formula & space group & method & result \\
\hline
CsRbLi₂Se₂ & P4mm & AM05 & orientationally averaged effective hole mass (harmonic average) 0.914 m_e \\
Sr2NiCuP2 & P-6m2 & LDA & volume per atom 19 Å³ per atom \\
HgGaAlTeSe₃ & P1 & HSE06 & calculated VBM–CBM gap 2.0 eV \\
Ag₄NiAu & P4/mmm & r²SCAN & electronic DOS in a window of about ±0.2 eV centered on the Fermi energy 0.426 states/eV per atom \\